First-principles data

At the DFT (r2SCAN) level, Ca2CuF6 in Cmce shows a phonon contribution to the Helmholtz free energy (T = 50 K) of 49 meV atom⁻¹, a phonon contribution to the Helmholtz free energy (T = 100 K) of 47 meV atom⁻¹, a phonon contribution to the Helmholtz free energy (T = 200 K) of 36 meV atom⁻¹, a phonon contribution to the Helmholtz free energy (T = 298 K) of 16 meV atom⁻¹, a phonon contribution to the Helmholtz free energy (T = 600 K) of -86 meV atom⁻¹ and a phonon contribution to the Helmholtz free energy (T = 1000 K) of -279 meV atom⁻¹.

According to DFT (r2SCAN), Sr6SnO8 in Fm-3m has a phonon contribution to the Helmholtz free energy (T = 50 K) of 47 meV atom⁻¹, a phonon contribution to the Helmholtz free energy (T = 100 K) of 45 meV atom⁻¹, a phonon contribution to the Helmholtz free energy (T = 200 K) of 32 meV atom⁻¹, a phonon contribution to the Helmholtz free energy (T = 298 K) of 11 meV atom⁻¹, a phonon contribution to the Helmholtz free energy (T = 600 K) of -96 meV atom⁻¹ and a phonon contribution to the Helmholtz free energy (T = 1000 K) of -295 meV atom⁻¹.

According to r²SCAN+rVV10, EuBr2 in P4/n has a phonon contribution to the Helmholtz free energy (T = 50 K) of 16 meV atom⁻¹, a phonon contribution to the Helmholtz free energy (T = 100 K) of 7 meV atom⁻¹, a phonon contribution to the Helmholtz free energy (T = 200 K) of -24 meV atom⁻¹, a phonon contribution to the Helmholtz free energy (T = 298 K) of -68 meV atom⁻¹, a phonon contribution to the Helmholtz free energy (T = 600 K) of -246 meV atom⁻¹ and a phonon contribution to the Helmholtz free energy (T = 1000 K) of -542 meV atom⁻¹.

According to DFT (r2SCAN), monoclinic Y4Al2O9 has a phonon contribution to the Helmholtz free energy (T = 50 K) of 70 meV atom⁻¹, a phonon contribution to the Helmholtz free energy (T = 100 K) of 69 meV atom⁻¹, a phonon contribution to the Helmholtz free energy (T = 200 K) of 61 meV atom⁻¹, a phonon contribution to the Helmholtz free energy (T = 298 K) of 45 meV atom⁻¹, a phonon contribution to the Helmholtz free energy (T = 600 K) of -37 meV atom⁻¹ and a phonon contribution to the Helmholtz free energy (T = 1000 K) of -202 meV atom⁻¹.

According to r²SCAN+rVV10, uranium oxide tribromide in P42/mnm has a phonon contribution to the Helmholtz free energy (T = 50 K) of 26 meV atom⁻¹, a phonon contribution to the Helmholtz free energy (T = 100 K) of 18 meV atom⁻¹, a phonon contribution to the Helmholtz free energy (T = 200 K) of -9 meV atom⁻¹, a phonon contribution to the Helmholtz free energy (T = 298 K) of -48 meV atom⁻¹, a phonon contribution to the Helmholtz free energy (T = 600 K) of -210 meV atom⁻¹ and a phonon contribution to the Helmholtz free energy (T = 1000 K) of -483 meV atom⁻¹.

At the r²SCAN+U+rVV10 level, cesium trichlorovanadate(II) in P63/mmc shows a phonon contribution to the Helmholtz free energy (T = 50 K) of 28 meV atom⁻¹, a phonon contribution to the Helmholtz free energy (T = 100 K) of 23 meV atom⁻¹, a phonon contribution to the Helmholtz free energy (T = 200 K) of 0.0 meV atom⁻¹, a phonon contribution to the Helmholtz free energy (T = 298 K) of -33 meV atom⁻¹, a phonon contribution to the Helmholtz free energy (T = 600 K) of -179 meV atom⁻¹ and a phonon contribution to the Helmholtz free energy (T = 1000 K) of -432 meV atom⁻¹.

According to r²SCAN+rVV10, Sr4SeS3 in C2/m has a phonon contribution to the Helmholtz free energy (T = 50 K) of 28 meV atom⁻¹, a phonon contribution to the Helmholtz free energy (T = 100 K) of 24 meV atom⁻¹, a phonon contribution to the Helmholtz free energy (T = 200 K) of 4 meV atom⁻¹, a phonon contribution to the Helmholtz free energy (T = 298 K) of -28 meV atom⁻¹, a phonon contribution to the Helmholtz free energy (T = 600 K) of -167 meV atom⁻¹ and a phonon contribution to the Helmholtz free energy (T = 1000 K) of -411 meV atom⁻¹.

According to r²SCAN+U, Ni3VO4(AsO4) in C2/m has a phonon contribution to the Helmholtz free energy (T = 50 K) of 74 meV atom⁻¹, a phonon contribution to the Helmholtz free energy (T = 100 K) of 73 meV atom⁻¹, a phonon contribution to the Helmholtz free energy (T = 200 K) of 66 meV atom⁻¹, a phonon contribution to the Helmholtz free energy (T = 298 K) of 52 meV atom⁻¹, a phonon contribution to the Helmholtz free energy (T = 600 K) of -26 meV atom⁻¹ and a phonon contribution to the Helmholtz free energy (T = 1000 K) of -183 meV atom⁻¹.